Simulation summary

Task: estimate the DFT-LDA result for PtAg5(10-10) in P-62m, #189 (12.8 Å film) (remark: doubtful: it includes the strain energy of another functional's geometry).
Answer: surface energy 1.5 J/m2

Task: estimate the optB88-vdW result for Sr2ZnGeN(010) in P21/m, #11 (7.5 Å film) (remark: doubtful: it includes the strain energy of another functional's geometry).
Answer: surface energy 1.0 J/m2

Task: estimate the r2SCAN meta-GGA result for the (11-20) surface of AgAlSe2 in P3m1 (3.7 Å film).
Answer: surface energy 0.0 J/m2

Q: What does PET-OMat-S (machine-learned potential) give for YIrSi(010) in Pnma, #62 (8.4 Å film)?
A: The surface energy is 1.5 J/m2.

Q: What does HSEsol give for PtPd3(11-20) in P-6m2, #187 (8.2 Å film) (remark: doubtful: it includes the strain energy of another functional's geometry)?
A: The surface energy is 1.9 J/m2.

Q: What does HSE06 hybrid DFT give for ordered Hf0.5Zr1.5Au(110) in P4mm, #99 (4.6 Å film) (remark: doubtful: it includes the strain energy of another functional's geometry)?
A: The surface energy is 1.9 J/m2.

Q: What does HSE06 hybrid DFT give for BiMnSe3(010) in P21/m, #11 (3.6 Å film) (remark: doubtful: it includes the strain energy of another functional's geometry)?
A: The surface energy is 0.1 J/m2.

Q: What does r2SCAN+SOC give for Au2GeSb(100) in Pmmn, #59 (12.5 Å film) (remark: doubtful: it includes the strain energy of another functional's geometry)?
A: The surface energy is 0.6 J/m2.